Simulation summary

Formula, Case, Functional, Remark, Result
"F/Si(100)-(2×1) (1 ML, one F per dimer atom)", "Ti atom (bonded to 4 N, and to F of the surface) of intact adsorbed Ti(NMe2)4, coverage 0.85 × 10¹⁴ cm⁻²", r²SCAN+rVV10, "partly dissociated, with a bond stretched by over 18%; at best metastable, as a reacted form is lower", shortest Ti–N bond 1.87 Å; longest Ti–N bond 2.29 Å; titanium–fluorine bond distance to the surface 2.18 Å; vertical position with respect to the top non-H surface atom prior to adsorption 2.0 Å
clean TiN(100), "surface Ti atom (bonded to 5 N, and to S of the adsorbate; 0.4 Å above the adsorbate-free surface's top heavy atom) beside adsorbed atomic S, coverage 0.86 × 10¹⁴ cm⁻²", r²SCAN+rVV10, a bond of the surface opens, shortest Ti–N bond 2.17 Å; longest Ti–N bond 2.55 Å; titanium–sulfur bond distance to the adsorbate 2.14 Å